DFT results

Formula  Symmetry  Functional  Distance to the next valence band [eV]
HfGe(BO<sub>3</sub>)<sub>2</sub>  R-3  r²SCAN  1.26
La<sub>4</sub>O<sub>4</sub>S<sub>3</sub>  Amm2  r²SCAN  0.16